Calculated properties

* amorphous SiO₂ surface with 4.1 OH nm⁻², etch step (*O)2SiF2 + HF(g) + NH3(g) → (*O)SiF3 + *OH + NH3(g) (HF breaking the Si-O back bond, with NH3 as the proton's relay; once the site has reacted with 1 HF), at a site where one Si atom starts bonded to F at 1.57, F at 1.57, O at 1.61, O at 1.61 Å, 1.45 nm² cell: RPBE//r2SCAN+rVV10 (remark: not checked against measurements; a proton is already shared or passed in the adsorbed state; one patch of a glass that a learned potential made; one site of one small amorphous model; the surface is metastable, as it has a lower form) pre-reaction coadsorption energy of both molecules, negative when bound -0.92 eV